Computed values

[HSE06 on r2SCAN geometries] am-InGaZnO4, O atom (neighbours Zn at 2.03 Å (which has 5 O), Zn at 2.09 Å (4 O), In at 2.15 Å (5 O), In at 2.27 Å (5 O); 2.82 Å from the defect) at an O vacancy (charge +1; the missing O was bonded to 3 In and 1 Ga; nearest metals In at 2.1 Å, In at 2.3 Å, Ga at 2.3 Å, In at 2.5 Å and Ga at 3.4 Å) (remark: a learned potential made the glass; it may ionize in a larger cell; this form is never the stable one in HSE06): s-projected atomic spin population (PAW sphere) = 0.007 electrons, p-electron spin moment of the atom within its PAW sphere = 0.035 electrons